First-principles data

r2SCAN+rVV10 run on freestanding Hf0.5Zr0.5O2 membrane with (110) faces and 8 cation layers, derived from the monoclinic P21/c polymorph, alternating Hf/Zr layers, coverage of 5 H2O per 38 Å² surface cell on each side (remark: not checked against measurements; some molecules are loosely bound and turn easily; sensitive to the arrangement of H) finished: mean bond length in cation layer 7 (counted from the face with the higher vacuum level) = 2.135 Å, mean bond length in cation layer 8 (counted from the face with the higher vacuum level) = 2.128 Å